Task: estimate the r²SCAN result for V substituting for Ru in RuAl2 (Fddd) (1 in 8).
Answer: total spin moment per cell 2.969 μ_B and maximum atom-resolved spin moment 2.099 μ_B

Task: estimate the PBEsol result for a W substitutional on Ge (W_Ge) in Ge2N2O (Cm) (1 in 12) (remark: doubtful: it relaxed to a cell whose proportions differ from the given one's by over 8%).
Answer: total spin moment per cell 1.926 μ_B and maximum atom-resolved spin moment 0.709 μ_B